PBEsol run on Mn23C6 in Fm-3m, pressurized to 4.5 GPa (remark: doubtful) finished: electronic density of states near the Fermi level (within about 0.4 eV) = 1.128 states/eV per atom, spin polarization near E_F = 5.78 %, maximum atom-resolved spin moment = 1.599 Bohr magnetons
SevenNet-0 (machine-learned potential) run on Ta6PdPt in Pm-3, -1.6% axial strain in the [111] direction finished: mean atomic volume = 18 Å³/atom